First-principles data

Formula, Symmetry, Case, Theory, Remark, Result, measured
tricalcium divanadate, C2/m, "Te incorporated on the vanadium sublattice, on 1 of 8 sublattice sites", PBEsol, -, total magnetic moment per cell 1 Bohr magnetons; maximum local spin moment 0.290 Bohr magnetons, -
chalcopyrite CuInS2, I-42d, "Ca substituting for In, 1 in 8", HSE06, -, theoretical largest energy gap near the Fermi level 1.320 eV; theoretical gap between the highest occupied and lowest unoccupied levels 0.000 eV, "undoped CuInS2 (chalcopyrite, I-42d): band gap = 1.55 eV (direct)"
Y2CaTe3, P-3m1, "(11-20) surface plane, 8.7 Å thick", HSE06, doubtful: it includes the strain energy of another functional's geometry, E_surf 0.69 J m⁻², -
SnVS2Se2, Cm, -, r2SCAN, -, electronic DOS in a window of about ±0.4 eV centered on the Fermi energy 0.418 states/eV per atom; spin polarisation in the vicinity of the Fermi level 64.00 %; maximum local spin moment 1.272 Bohr magnetons, -
AuCuCs2Cl6, I4/mmm, "Se incorporated on the Cl sublattice (next to 1 Au), on 1 of 18 sublattice sites", PBEsol, -, total magnetic moment per cell 1 Bohr magnetons; maximum local spin moment 0.496 Bohr magnetons, -
Sc6Te3SeS2, C2/m, -, PET-OMat-S (machine-learned potential), -, formation energy from the elements -1.47 eV atom⁻¹, -
L10 FeNi, P4/mmm, "Al incorporated on the Fe sublattice, on 1 of 16 sublattice sites", PBEsol, -, ΔE_sub -1.11 eV, -
RaSr2S3, P-3m1, -, PET-MAD-S 1.6 (machine-learned potential), -, bulk modulus K 51 GPa, -
ZnPdLa3, -, "slab cut parallel to the (110) plane, film thickness ~10 Å, plane indexed on the ordered lattice", r2SCAN, -, theoretical bandgap energy 0.00 eV, -
double perovskite strontium copper tungstate, -, "(100) surface plane, 8.0 Å thick", LDA, doubtful, workfunction 5.28 eV, -
Bi2CaSrBa2, P-4m2, -, HSE06, -, volume 41.5 A^3/atom, -
PtRhGe2, Pmn21, "(010) surface plane, 11.1 Å thick", PBEsol, -, E_surf 2.13 J m⁻², -
At2Br5Cl, Cm, -, PET-MAD-S 1.6+D3(BJ) (machine-learned potential), -, volume 34.9 A^3/atom, -
CuCo4, R-3m, "(10-11) surface plane, 6.4 Å thick", PBEsol, -, E_surf 2.78 J m⁻², -
IrSr2Ge, Amm2, "(010) surface plane, 11.8 Å thick", HSE06, -, workfunction 3.02 eV, -
aluminium diboride, P6/mmm, "(10-11) surface plane, 18.3 Å thick", HISS, -, theoretical bandgap energy 0.00 eV, -
ZrSSe, P2/m, "2D form, thickness of 4 layers", r2SCAN+rVV10, -, cleaving energy 0.31 J m⁻², -
Al3Zn2LiNi3Sc3, Imm2, -, HSE06, -, volume 14.7 A^3/atom, -
ZnAuY2, Fm-3m, "(110) surface plane, 10.0 Å thick", r2SCAN, -, workfunction 3.52 eV, -
TiMo3Se8, Pmm2, "neutral Ti-on-Mo antisite (site 3 of 3), 48-atom cell, from the pure elements", SevenNet-0 (machine-learned potential), doubtful: it includes the strain energy of another functional's geometry, E_form -0.82 eV, -
Rb4SSe, P4/mmm, "neutral S vacancy, 48-atom supercell, referenced to the pure elements", PBEsol, -, E_form 3.62 eV, -
GaAl2BP4, P3m1, "(11-20) surface, 9.2 Å film", HSE06, -, E_surf 0.56 J m⁻², -
IrRh2, -, "(001) film, about 11 Å thick, with Pt for the outermost Ir", LDA, -, electronic DOS in a window of about ±0.2 eV centered on the Fermi energy 1.324 states/eV per atom, -
AlIn3Ag4Sr2, P-4m2, "neutral Al-on-Ag antisite defect (site 3 of 3), supercell of 30 atoms", r2SCAN, -, "avg. 1NN radial relaxation around the defect (+ outward, − inward) -0.022 Å; maximum host-atom displacement 0.106 Å", -
Au2ScMg, P63/mmc, -, r2SCAN, -, volume 19.2 A^3/atom, -
Sb13SeTe21, R3, -, r2SCAN+D3(BJ), -, theoretical gap between the highest occupied and lowest unoccupied levels 0.000 eV, -
Ga4AlN2AsP2, Pm, -, r2SCAN, -, mean separation ⟨d⟩ between phosphorus and its 4 closest neighbors 2.298 Å; mean separation ⟨d⟩ between arsenic and its 4 closest neighbors 2.358 Å, -
BiSc5Se4, Immm, -, r2SCAN+SOC, -, electronic DOS in a window of about ±0.2 eV centered on the Fermi energy 0.562 states/eV per atom, -
Tl2MgSiTe4, I-42m, "(100) surface plane, 12.5 Å thick", r2SCAN, -, electron affinity χ 4.55 eV, -
U2SbAsSe2, P21/m, "(010) surface plane, 8.0 Å thick", PBEsol+SOC, "doubtful: differences from other cells or methods may come from unequal k-meshes, smearings or other settings", E_surf 1.04 J m⁻², -
In5ZnPd6, C2/m, "(010) surface plane, 6.8 Å thick", LDA, doubtful: it includes the strain energy of another functional's geometry, E_surf 1.13 J m⁻², -
BiRh2Ba3O9, P-3m1, "neutral interstitial C atom, supercell of 30 atoms", PBEsol+SOC, -, total magnetic moment per cell 1.976 Bohr magnetons; maximum local spin moment 0.625 Bohr magnetons; magnitude of the largest atomic orbital magnetic moment 0.104 Bohr magnetons, -